oxygen-vacancy–nitrogen complex near the interface of an amorphous Al2O3 film on amorphous InGaZnO4 (at a depth of 2.4 Å in amorphous InGaZnO4 from interface 1) was studied in HISS (remark: one site in one model; not checked against measurements), where its binding energy of N relative to a free N atom (positive if bound), charge state 0 before and after binding equals 4.10 eV and its dissociation energy for release of a free N atom, E_F = E_CBM of a-InGaZnO4 equals 5.32 eV.
Within HISS, an O vacancy with added N near the interface of amorphous SiO2 on amorphous InGaZnO4 (1.3 Å into the amorphous InGaZnO4 from interface 1) (remark: one site in one model; a lower structure may be missing; includes a wider rearrangement of the stack; not checked against measurements) is found to have a binding energy of N relative to a free N atom (positive if bound), charge state +2 before and after binding of 1.24 eV.
oxygen-vacancy–nitrogen complex near the interface of an amorphous Al2O3 film on amorphous InGa3Zn2O8 (at a depth of 0.4 Å in amorphous Al2O3 from interface 2) was studied in r²SCAN (remark: one site in one model; includes a wider rearrangement of the stack; a lower structure may be missing; an unsure charge correction; not checked against measurements), where its E_b(N) at E_F = E_V of a-InGa3Zn2O8 (vs. free N atom, E_b > 0 means bound) equals 5.31 eV and its detachment energy of nitrogen as a free atom when the Fermi level lies at midgap of amorphous InGa3Zn2O8 equals 3.60 eV.
oxygen-vacancy–nitrogen complex near the interface of an amorphous HfO2 film on amorphous InGaZn4O7 (at a depth of 0.9 Å in amorphous InGaZn4O7 from interface 2) was studied in HSE (remark: one site in one model; a nearby site is lower; a lower state of another sort isn't counted; a lower structure may be missing; includes a wider rearrangement of the stack; not checked against measurements), where its binding energy of N relative to a free N atom (positive if bound), charge state +2 before and after binding equals 5.14 eV, its E_b(N) at E_F = E_V of a-InGaZn4O7 (vs. free N atom, E_b > 0 means bound) equals 9.70 eV and its detachment energy of nitrogen as a free atom when the Fermi level lies at midgap of amorphous InGaZn4O7 equals 7.22 eV.
oxygen-vacancy–nitrogen complex near the interface of an amorphous Al2O3 film on amorphous SiO2 (at a depth of 0.6 Å in amorphous Al2O3 from interface 1) was studied in HSE (remark: one site in one model; a lower structure may be missing; an unsure charge correction; not checked against measurements), where its binding energy of N relative to a free N atom (positive if bound), charge state +2 before and after binding equals 2.54 eV and its E_b(N) at E_F = E_V of a-Al2O3 (vs. free N atom, E_b > 0 means bound) equals 2.54 eV.
Within HISS, an O vacancy with added N near the interface of amorphous Al2O3 on amorphous InGaZn4O7 (1.0 Å into the amorphous InGaZn4O7 from interface 1) (remark: one site in one model; includes a wider rearrangement of the stack; not checked against measurements) is found to have a binding energy of N relative to a free N atom (positive if bound), charge state +1 before and after binding of 3.95 eV.
Within r²SCAN, a near-interfacial (V_O + N) defect in the a-Al2O3/bixbyite In2O3(001) heterostructure (located in bixbyite-type In2O3 at a distance of 0.0 Å from interface 1) (remark: one site in one model; includes a wider rearrangement of the stack; not checked against measurements) is found to have a binding energy of N relative to a free N atom (positive if bound), charge state +2 before and after binding of 2.75 eV, a binding energy of N relative to a free N atom (positive if bound), charge state +1 before and after binding of 3.46 eV and a binding energy with respect to free atomic nitrogen (positive if bound) for E_F at the valence band edge of bixbyite-type In2O3 of 3.51 eV.
oxygen-vacancy–nitrogen complex near the interface of an amorphous HfO2 film on amorphous InGa3Zn2O8 (at a depth of 0.2 Å in amorphous HfO2 from interface 1) was studied in HSE (remark: one site in one model; includes a wider rearrangement of the stack; a lower structure may be missing; not checked against measurements), where its binding energy of N relative to a free N atom (positive if bound), charge state +2 before and after binding equals 2.78 eV and its dissociation energy for release of a free N atom, E_F = E_CBM of a-InGa3Zn2O8 equals 2.84 eV.